AlEt3 adsorbed on β-Si3N4(0001) with 6.0 OH and 6.0 NH per nm², coverage 0.67 per nm², intact by r2SCAN+rVV10 (remark: not checked against measurements; counts from the monomer, though the vapour can be largely dimers; the surface is metastable, as it has a lower form) → E_ads (negative for stable adsorption) -1.28 eV